Computed values

crystal  space group  case  functional  result
Pb2SSnTe2  P-3m1  point defect Se(S), 1 out of 4  r²SCAN  substitution energy 0.0 eV
Mg4ScZn5  P4/mmm  -  MACE-MPA-0 (machine-learned potential)  volume per atom 18 Å³/atom
stannite-type CuInS4Zn2  -  -  MACE-MPA-0 (machine-learned potential)  formation enthalpy -0.7 eV per atom
AuHf4Pt3  Pm  point defect Pd(Au), 1 out of 4  GGA-PBEsol  substitution energy -0.4 eV